Q: What does PET-OMat-S+D3(BJ) (machine-learned potential) give for rhombohedral AlIn3NSb3 (R3m)?
A: The E_f is 0.04 eV/atom.

Q: What does PET-MAD-S 1.6 (machine-learned potential) give for Ga6AsSb5 (Cm)?
A: The E_f is -0.26 eV/atom.

Q: What does PBE+D3 give for trigonal Hg2SSe (P3m1)?
A: The E_f is -0.19 eV/atom.

Q: What does r2SCAN give for cubic NbTe2 (Pa-3) (remark: doubtful: it includes the strain energy of another functional's geometry)?
A: The E_f is -0.13 eV/atom.

Q: What does optB88-vdW give for cubic HfPtSi (F-43m)?
A: The E_f is -0.98 eV/atom.

Task: estimate the PBEsol result for tetragonal Sr2HgH6 (I4/mmm).
Answer: E_f -0.30 eV/atom

Task: estimate the MACE-MPA-0 (machine-learned potential) result for AgAu5Sn2 (Pm) (remark: doubtful: it relaxed to a cell whose proportions differ from the given one's by over 8%).
Answer: E_f -0.07 eV/atom

Q: What does r2SCAN give for tetragonal LuSi2NbO8 (I-4m2) (remark: doubtful: it includes the strain energy of another functional's geometry)?
A: The E_f is -3.24 eV/atom.

Q: What does r2SCAN give for monoclinic Zr2NbHfSi4 (Pm)?
A: The E_f is -0.85 eV/atom.

Task: estimate the LDA result for tetragonal CuSn3O4 (P4mm) (remark: doubtful: it includes the strain energy of another functional's geometry).
Answer: E_f -1.25 eV/atom

Q: What does r2SCAN give for monoclinic TaNbW2 (C2/m) (remark: doubtful: it includes the strain energy of another functional's geometry)?
A: The E_f is -0.03 eV/atom.

Task: estimate the rSCAN result for trigonal NbMoSSe3 (P3m1) (remark: doubtful: it includes the strain energy of another functional's geometry).
Answer: E_f -0.89 eV/atom

Q: What does SevenNet-l3i5 (machine-learned potential) give for tetragonal CaZnO2 (P-4m2)?
A: The E_f is -2.08 eV/atom.

Task: estimate the PBE result for orthorhombic SrTiO3 (Imma).
Answer: E_f -3.16 eV/atom
In the lab, SrTiO3 (Pm-3m) shows a formation enthalpy of -1672.4 kJ/mol (298 K).

Task: estimate the PBE result for rhombohedral Fe4CoNi2 (R-3m).
Answer: E_f 0.02 eV/atom

Task: estimate the PBE+U result for monoclinic V4Co2O9F3 (C2).
Answer: E_f -2.31 eV/atom